First-principles data

At the MACE-MPA-0 (machine-learned potential) level, Sc2HfAlN (P4/mmm, No. 123) shows a VRH shear modulus G of 82.45 GPa, a VRH Young's modulus of 202.0 GPa, an elastic stiffness constant C11 of 203.8 GPa, an elastic stiffness constant C12 of 73.11 GPa, an elastic stiffness constant C13 of 72.86 GPa and an elastic stiffness constant C33 of 264.4 GPa.